Pd4PtBi2 (space group No. 12) by r2SCAN -> 4d-projected electron count per Pd site in the occupied bands 9.4, occupied Pd 4d band center relative to the Fermi level -2.68 eV, 5d-projected electron count per Pt site in the occupied bands 9.1, occupied Pt 5d band center relative to the Fermi level -3.10 eV, 6s-projected electron count per Bi site in the occupied bands 1.8, occupied Bi 6s band center relative to the Fermi level -11.25 eV
(N2H6)Br2·2H2O (space group No. 14) by r²SCAN+rVV10 -> 4p-projected electron count per Br site in the occupied bands 5.7, Br 4p-band center vs. VBM (occupied states) -0.53 eV